DFT results

Q: What does rev-vdW-DF2//r2SCAN+rVV10 give for the reaction O-H* + O-Cu(dmap)* → (O)2Cu* + Hdmap (later ligand exchange; following O-H* + Cu(dmap)2 → O-Cu(dmap)* + Hdmap; the grafted Cu is bonded to one O of the surface; dmap = 1-dimethylamino-2-propoxo) on amorphous SiO2 with 4.1 OH per nm² (1.45 nm² cell) (remark: r2SCAN+rVV10 missed its lab check on barriers; may be largely strain; one patch of a glass that a learned potential made)?
A: The activation energy (largest minimum-to-saddle rise) is 0.30 eV, the reverse barrier from the adsorbed products is 0.32 eV and the energetic span δE, max(E_j − E_i) with state j after state i, desorption included is 2.47 eV.